Task: estimate the BEEF-vdW result for 1T-niobium(IV) selenide.
Answer: near-Fermi-level density of states (DOS, window half-width ≈ 0.4 eV) 0.569 states/eV per atom

Task: estimate the r2SCAN+rVV10 result for Se substituting for Po in Pb2Bi2S3Po2 (P-3m1) (1 in 8).
Answer: theoretical widest DOS gap near the Fermi level E_F 0.439 eV and theoretical energy gap between occupied and unoccupied states 0.439 eV